H_i defect in amorphous In-Sn-Zn oxide, cation ratio In:Sn:Zn = 4:1:1, Fermi level at the conduction band minimum, against ½H2 | HSE06 hybrid DFT (remark: a learned potential made the glass; the activation energy is too high, to judge by measurements on In-Ga-Zn oxides) | standard deviation across samples of the minimum formation energy plus long-range diffusion barrier, charge +1 0.13 eV